DFT results

With HSE06 hybrid DFT, we obtain for Mg₂ZnO₃(10-10) surface [P-3m1] (d_slab = 5.2 Å) an ionization energy of 6.6 eV.

With HSE06@PBE, we obtain for wurtzite GaP(10-10) surface (d_slab = 16.6 Å) an ionization energy of 5.6 eV. When GaP (F-43m) is measured, the ionisation energy is 6.01 eV.